{"formula": "Mo2O4Sr", "sg": "P2_1/m", "xc": "r2SCAN", "formation energy [eV/atom]": -2.2}
{"formula": "Fe2Ge2Zr", "sg": "I4/mmm", "xc": "r2SCAN", "formation energy [eV/atom]": -0.4}
{"formula": "O4Zn2Zr", "sg": "Pc", "xc": "r2SCAN", "formation energy [eV/atom]": -2.5}
{"formula": "BaHgRbSb", "sg": "F-43m", "xc": "r2SCAN", "formation energy [eV/atom]": -0.8}
{"formula": "IrPTi", "sg": "P6_3mc", "xc": "r2SCAN", "formation energy [eV/atom]": -0.9}
{"formula": "BMo4", "sg": "Cmcm", "xc": "r2SCAN", "formation energy [eV/atom]": -0.2}
{"formula": "Ga2N4NiZr", "sg": "P3m1", "xc": "r2SCAN", "formation energy [eV/atom]": -0.8}
{"formula": "B3CoTa3", "sg": "Cmcm", "xc": "r2SCAN", "formation energy [eV/atom]": -0.8}
{"formula": "GdH6RbRu", "sg": "F-43m", "xc": "r2SCAN", "formation energy [eV/atom]": -0.4}
{"formula": "CoCu2O5Sb", "sg": "P-1", "xc": "r2SCAN+U+rVV10", "formation energy [eV/atom]": -1.1}
{"formula": "As4CaW4", "sg": "Cmmm", "case": "non-spin-polarized", "xc": "r2SCAN", "formation energy [eV/atom]": -0.1}
{"formula": "B2CoCuO5", "sg": "P-1", "xc": "r2SCAN+U", "formation energy [eV/atom]": -1.9}
{"formula": "BeMgSe2", "sg": "P2/m", "xc": "r2SCAN+rVV10", "formation energy [eV/atom]": -1.0}
{"formula": "Nb4V12BeB9", "sg": "P4/mcc", "xc": "r2SCAN", "formation energy [eV/atom]": -0.6}
{"formula": "IrSbTe4", "sg": "P1", "xc": "r2SCAN+rVV10", "formation energy [eV/atom]": -0.2}
{"formula": "CuPI5", "sg": "P1", "xc": "r2SCAN+rVV10", "formation energy [eV/atom]": -0.1}
{"formula": "Cs9O24SrTcW5", "sg": "P1", "xc": "HSE06", "formation energy [eV/atom]": -2.2}
{"formula": "C2F2Ge5", "sg": "P-1", "xc": "r2SCAN+rVV10", "formation energy [eV/atom]": -0.7}
{"formula": "LaF (lanthanum monofluoride)", "sg": "P321", "xc": "r2SCAN", "formation energy [eV/atom]": -3.0}
{"formula": "Mg6Ti2O9", "sg": "C2/m", "xc": "r2SCAN+U", "formation energy [eV/atom]": -3.0}
{"formula": "AuGeNbO5", "sg": "P2_1/c", "xc": "r2SCAN", "formation energy [eV/atom]": -1.9}
{"formula": "B30Ba4Li5", "sg": "P4/m", "xc": "r2SCAN", "formation energy [eV/atom]": -0.4}
{"formula": "MgFeMoO4", "sg": "Imma", "xc": "r2SCAN+U", "formation energy [eV/atom]": -2.2}
{"formula": "CaRu2Se5", "sg": "P21", "xc": "r2SCAN", "formation energy [eV/atom]": -0.7}